According to DFT-r2SCAN, Sn on the Ta site (SnTa) in ditantalum silicide [I4/mcm] (1 in 16) has a substitution energy E_sub of 2.70 eV.

At the DFT-r2SCAN level, the (001) facet of indium [I-43d] (9.0 Å film) shows a ⟨dNN⟩ of 3.014 angstrom, a vertical distance between the film's topmost and bottommost nuclei of 7.731 angstrom and a shortest interatomic distance d_min of 2.984 angstrom.